DFT results

H-LaBO3, B interstitial
functional: r2SCAN with HSE06 band edges
remark: further charges may be stable
(3+/+) level's depth below the conduction band minimum: 3.07 eV

Cu2CrS4 [P-42m, tetragonal], (001) surface, 2 S termination above Cu2Cr
functional: r2SCAN+rVV10
specific surface energy: 0.17 J/m²

GaAl3Sb4 [P-43m, cubic], Si substitutional on Al
functional: HSE
(+/0) level relative to the valence band maximum: 1.11 eV
(+/0) level's depth below the conduction band minimum: 0.01 eV

InAlP2 [P-4m2, tetragonal], self-trapped hole (STH)
functional: r²SCAN
remark: no self-trapped carrier was found
energy gain upon self-trapping: 0.00 eV

Al2Se3 [Cc, monoclinic], Be substitutional on Al, Wyck. 4a, frac. coords. 0.16 0.4 0.49, most defect-favoring growth limit
functional: r2SCAN with HSE06 band edges
remark: further charges may be stable
defect formation enthalpy with the Fermi energy at midgap: -0.05 eV

BaCu2SnS4 [P3121], Sb on Sn's site
functional: r2SCAN with HSE06 band edges
(+/0) level relative to the valence band maximum: 0.89 eV
(+/0) level's depth below the conduction band minimum: 0.72 eV
(0/-) level relative to the valence band maximum: 0.99 eV
(0/-) level's depth below the conduction band minimum: 0.61 eV

SmMg2H7 [P41212, tetragonal], (100) surface, H (out of MgH2) termination above MgH (out of MgH2), 2 H, H, H, Sm2Mg2H2, H, H, 2 H, MgH2, MgH2 and 2 H, from the bulk band edges
functional: HSE
remark: 4f levels left out
ionization potential (IP): 5.75 eV

ZnPtF6 [R-3, rhombohedral], F interstitial
functional: r2SCAN with HSE06 band edges
remark: further charges may be stable
spectral width of the emission at T = 300 K (e⁻ capture, initial q = 0): 0.57 eV

SrBi3 [Pm-3m, cubic], (110) surface, half a plane of SrBi termination above 2 Bi
functional: r2SCAN+rVV10
direction-averaged surface stress (tensile positive): 0.7 N/m

SnNbSe2 [P63/mmc, hexagonal], (0001) surface, Se termination above Nb
functional: r²SCAN
work function φ: 5.58 eV

ZrS3 [P21/m, monoclinic], (101) surface, S termination above S and ZrS
functional: r2SCAN+rVV10
specific surface energy: 0.41 J/m²

La2Al3Ge4 [Cmce, orthorhombic], (001) surface, Ge termination above La
functional: r²SCAN
work function φ: 3.67 eV

La2RhAl3 [P63/mmc, hexagonal], (10-11) surface, half a plane of La termination above Al
functional: r²SCAN
work function φ: 3.34 eV

Ba2SeS [R-3m, rhombohedral], Se-on-S antisite, in the growth limit that most favours this defect
functional: r2SCAN+rVV10 with HSE06 band edges
formation energy at the VBM for charge state +1: 0.15 eV
formation energy at the VBM for charge state 0: 0.19 eV

NdAuSn [P63mc, hexagonal], (10-10) surface, AuSn termination above 2 Nd
functional: r²SCAN
specific surface energy: 1.32 J/m²

Ta2Te [P4/nmm], Ta and Te on each other's sites, charge: 0
functional: r2SCAN+rVV10
swap energy ΔE_swap for two nearby atoms: 3.69 eV

half-Heusler TiPtGe, N substitutional on Ge
functional: r2SCAN with HSE06 band edges
unpaired electron number in the q = +1 state: 0.00
unpaired electron number in the q = 0 state: 1
unpaired electron number in the q = -1 state: 0.00
unpaired electron number in the q = -2 state: 1
unpaired electron number in the q = -3 state: 0.00

Ba4RhO6 [R-3c, rhombohedral], (02-21) surface, half a plane of Ba2Rh termination above O
functional: r²SCAN
specific surface energy: 0.78 J/m²

HgZn3Se4 [Pmn21], neutral Se vacancy, site 4b at 0.24 0.66 0.36, Se-rich
functional: r2SCAN+rVV10
defect formation energy: 2.39 eV

Sr9Cu2Zn4O14 [C2/m], Fe on Zn's site, site 4i at 0.39 0 0.8
functional: r2SCAN with HSE06 band edges
unpaired electron number in the q = +1 state: 5
unpaired electron number in the q = 0 state: 4

Sc7CBr12 [R3, rhombohedral], (13-41) surface, 3 Br (out of CBr12) termination above 3 Sc, CBr9 (out of CBr12) and 3 Sc, from the bulk band edges
functional: r2SCAN+rVV10
ionization potential (IP): 4.43 eV

rhombohedral LaOF [R-3m, rhombohedral], N substitutional on O
functional: r2SCAN with HSE06 band edges
(3+/2+) level relative to the valence band maximum: 1.17 eV
(3+/2+) level's depth below the conduction band minimum: 4.68 eV
(0/-) level relative to the valence band maximum: 2.14 eV
(0/-) level's depth below the conduction band minimum: 3.71 eV

ScSbSe3 [R3m, rhombohedral], Sc-on-Sb antisite, in the growth limit that most favours this defect
functional: r2SCAN+rVV10 with HSE06 band edges
defect formation enthalpy with the Fermi energy at midgap: 0.05 eV

KPrF4 [Pnma, orthorhombic], (100) surface, half a plane of F termination above 2 F and F, from the bulk band edges
functional: HSE
remark: 4f levels left out
ionization potential (IP): 9.48 eV